DFT results

The (11-20) surface of CuPt-ordered Ga2AsSb (R3m) (8.5 Å film) was studied in GGA-PBE, where its ionization potential equals 4.7 eV.